DFT results

Formula & Space group & Case & Theory & Remark & Result \\
\hline
intermediate in the aqueous oxidation of the Ge-Si bond of Ge(GeH3)2(OH)-SiH3 (a cluster model of SiGe) by H2O2 & - & 3 further explicit waters, etchant at 1 mol/L, multistep oxidation; at this point: with the bond whole & ωB97M-V/SMD//B3LYP-D4 & - & Ge-Si Wiberg bond order (bond to the leaving group) 0.37; intrinsic atomic orbital charge on the central Ge 0.14 e; intrinsic atomic orbital charge on the leaving Si 0.85 e \\
HfZrO4 & Pc & Cu on Hf's site, polar orthorhombic phase, Hf and Zr in alternate (001) planes, charge +1, spin 2, about C1 symmetry, nucleus: O with 1 Cu at 1.95 Å, 1 Hf at 2.13 Å and 2 Zr at 2.15 to 2.28 Å, 1.95 Å from the atom with the most spin & HSE & this charge is never the stable one; a lower, rearranged state exists & net p spin on the atom (in its PAW sphere) 0.186 electrons \\